First-principles data

Calculations on the Mg-Cr-Zn compound Mg14CrZn [Amm2] with r²SCAN yield a nearest neighbours (Mg–Cr) of 3.00 Å, a nearest neighbours (Mg–Zn) of 3.00 Å and a nearest neighbours (Mg–Mg) of 3.05 Å. Calculations on V6WRu [Amm2] with r²SCAN yield a states at the Fermi level of 1.01 per eV per atom. Calculations on the Sc-Mn-Al compound ScMnAl [Amm2] with r²SCAN yield a mean Bader basin volume (Sc) of 12.5 Å³, a mean Bader basin volume (Mn) of 20.3 Å³ and a mean Bader basin volume (Al) of 19.6 Å³. With r²SCAN, we obtain for TlCdO(PO4) [C2/c] a hole mass (along b) of 1.3 m_e, a hole mass (at 2° from [101]) of 1.7 m_e and a hole mass (at 3° from [10−1]) of 3.4 m_e.